First-principles data

r2SCAN run on ordered Sn0.4Ge0.6 (space group C2) finished: a-axis length = 13.47 Å, lattice parameter b = 6.044 Å, lattice parameter c = 9.513 Å
r2SCAN run on CaSb (space group R3m) finished: a-axis length = 4.885 Å, lattice parameter c = 19.21 Å
r2SCAN run on Cr3Si-type AlMo3, Fe at the Mo position (FeMo), with 4.17% iron finished: a-axis length = 4.929 Å, ⟨d⟩ from the doped site to its 14 NNs = 2.848 Å, relative variation of the volume per atom = -0.966 %
r2SCAN run on Sc2Se (space group Pnma) finished: a-axis length = 7.270 Å, lattice parameter b = 3.569 Å, lattice parameter c = 9.465 Å, mass density = 4.568 g/cm³, mean nearest-neighbour distance = 2.751 Å, shortest nearest-neighbor distance = 2.742 Å
r2SCAN run on In2Zr9Sc (space group P4/mmm), Sn at the In position (SnIn), 1-in-4 replacement finished: a-axis length = 4.490 Å, lattice parameter c = 13.53 Å, ⟨d⟩ from the doped site to its 12 NNs = 3.166 Å, relative variation of the volume per atom = -0.048 %
r2SCAN run on B2 InPd, Na at the In position (NaIn), 1-in-16 replacement finished: a-axis length = 3.268 Å, ⟨d⟩ from the doped site to its 8 NNs = 2.925 Å, relative variation of the volume per atom = 0.159 %
r2SCAN run on Pd4CuIn (space group C2/m) finished: a-axis length = 8.886 Å, lattice parameter b = 3.818 Å, lattice parameter c = 5.651 Å
r2SCAN run on MoSnSe4, Cl at the Se position (ClSe) (next to 2 Mo and 1 Sn) in a sheet, 1-in-24 replacement finished: a-axis length = 3.508 Å, lattice parameter b = 6.564 Å, thickness between the outermost atoms = 4.089 Å, relative change in area per atom = 1.396 %
r2SCAN run on double perovskite Sr2AlTaO6 (space group Fm-3m), Ag substituting for Al, 1 in 4 finished: a-axis length = 7.877 Å, ⟨d⟩ from the doped site to its 6 NNs = 2.067 Å, relative variation of the volume per atom = 3.209 %
r2SCAN run on Al3NiRu2 (space group P4/mmm) finished: a-axis length = 2.975 Å, lattice parameter c = 8.689 Å, mass density = 7.378 g/cm³, mean nearest-neighbour distance = 2.542 Å, shortest nearest-neighbor distance = 2.530 Å
PBEsol run on Al10CuCoW4 (space group P4/mmm), Re at the W position (ReW) (next to 8 Al and 4 Cu), with 25% rhenium finished: a-axis length = 3.747 Å, lattice parameter c = 16.21 Å, ⟨d⟩ from the doped site to its 12 NNs = 2.664 Å, relative variation of the volume per atom = -0.770 %
r2SCAN run on ordered K0.5Na0.5TlO (space group Cm) finished: a-axis length = 12.78 Å, lattice parameter b = 3.558 Å, lattice parameter c = 6.046 Å